DFT-PBE gives M-type LuTaO4 (remark: doubtful: it includes the strain energy of another functional's geometry) a ΔE relative to Pc of -21.73 meV per atom.